Task: estimate the TASK result for near-interfacial V_O defect with one N atom added, a-Al2O3 on a-InGaZn4O7 (0.2 Å from interface 1 on the amorphous Al2O3 side) (remark: one site in one model; shallow levels aren't counted; includes a wider rearrangement of the stack; a charge that is stable in HSE06 wasn't tried in r2SCAN).
Answer: stable charge with the Fermi level at the VBM of amorphous InGaZn4O7 2 e and stable charge with the Fermi level at the CBM of amorphous InGaZn4O7 -1 e

Task: estimate the optB88-vdW//rev-vdW-DF2 result for the bond-breaking step MoOCl4* → MoOCl3* + Cl* on chlorine-precovered molybdenum (110), 8.0 Cl nm⁻² (surface cell area 1.12 nm²) (remark: the same calculation in rev-vdW-DF2 missed its lab check on clean surfaces' barriers; the layer rearranges into a higher form than its reference, and a lower one may exist; only an estimate, as no saddle converged; it binds differently on the clean surface; the clean surface's value is doubtful).
Answer: energy of the transition state less that on the clean surface, both relative to the gas 4.82 eV

Q: What does ωB97X-D3(BJ) give for the reactant complex of the gas-phase oxidative addition Ru(cymene) + HI → RuH(cymene)I (triplet; cymene: p-cymene)?
A: The I-H distance (bond that the reaction breaks) is 1.62 Å, the I-H Mayer bond order (bond that the reaction breaks) is 0.93, the Ru-I distance (bond that the reaction forms) is 2.62 Å, the Ru-I Mayer bond order (bond that the reaction forms) is 0.59, the Ru-H distance (bond that the reaction forms) is 3.53 Å and the Ru-H Mayer bond order (bond that the reaction forms) is 0.03.

Task: estimate the HISS result for Re substituting for Si in zinc-blende Si0.5Ge0.5 (chemically ordered alloy, total spin moment of 1 μ_B in the 0 charge state and 0 μ_B in the -1 charge state) (remark: such values missed their lab check).
Answer: vertical emission energy if radiative (electron capture at charge 0) 0.61 eV, vertical photoionization energy (electron release from charge -1) 0.71 eV, vertical emission energy if radiative (hole capture at charge -1) 0.64 eV and vertical photoionization energy (hole release from charge 0) 0.74 eV

Task: estimate the PBEsol at r2SCAN's lattice result for the H–vacancy complex (H(i)–V(O)) in sapphire (aluminum oxide) (charge +1, C2 symmetry, local vibrational mode: the 2nd highest of 3) (remark: the H fills the vacancy).
Answer: harmonic wavenumber 1111 cm-1

Q: What does HSE06 ΔSCF on r2SCAN geometries give for P substituting for O in IGZO (InGaZnO4) [P2/m] (Ga and Zn ordered in rows, charge +1, on the O site with 2 Ga at 1.90 Å and 2 Zn at 1.99 to 2.34 Å, atom: O with 1 P at 1.71 Å and 1 In at 2.13 Å, 1.7 Å from the defect) (remark: such values missed their lab check)?
A: The core-level O 1s binding-energy shift (relative to the same site in the perfect crystal) is 1.30 eV and the core-level O 1s binding-energy shift (relative to the mean over O's sites in the perfect crystal) is 1.06 eV.

Task: estimate the RPBE//rev-vdW-DF2 result for the reaction cyclo[C(C)CHCHCHCH]* → cyclo[C(C)CCHCHCH]* + H* on Rh(111) (remark: not checked against measurements).
Answer: reaction energy (each species adsorbed separately) 0.45 eV

Q: What does r²SCAN give for a Ga atom (with a share of the trapped electrons; neighbours O at 1.87, 1.87 and 1.89 Å; nearest metal In at 2.49 Å; 1.61 Å from the defect) at an O vacancy (charge 0; the missing O was bonded to 1 In and 2 Ga; nearest metals Ga at 1.6 Å, Ga at 1.8 Å, In at 2.2 Å, Ga at 3.2 Å and Ga at 3.5 Å) in amorphous In-Ga oxide (In:Ga = 1:2) (remark: not checked against measurements; a learned potential made the glass; with the core hole its sign may differ)?
A: The initial-state Ga 1s binding-energy shift (relative to its element's mean in the defect-free film) is 0.39 eV and the initial-state Ga 1s binding-energy shift (relative to the same atom without the defect) is 0.35 eV.